First-principles data

RPBE//rev-vdW-DF2 gives the reaction Mo(N(CH3)2)4* + O* → Mo(CH3NCH2)(N(CH3)2)3* + OH* on Mo(110) precovered with 4.6 O per nm² (cell cross-section 1.75 nm^2) a transition-state energy relative to the separately adsorbed reactants of 1.41 eV.
rev-vdW-DF2 gives cyclo[C(C(CH2)(CH3))CHCHC(CH3)CHCH]* + O* → cyclo[C(C(CH2)2)CHCHC(CH3)CHCH]* + OH* on Ru(10-15) (remark: this method missed its lab check) a transition-state energy relative to the separately adsorbed reactants of 1.49 eV.